Simulation summary

fluorite-type CoSi2 (Fm-3m), (111) surface, 18.6 Å film; PET-OMat-S (machine-learned potential); E_surf: 1.28 J/m^2
epsilon-GaSe, free-standing 2D crystal, 4L; r²SCAN; electron affinity: 3.90 eV; vs measured: GaSe (phase not stated): electron affinity 3.35 eV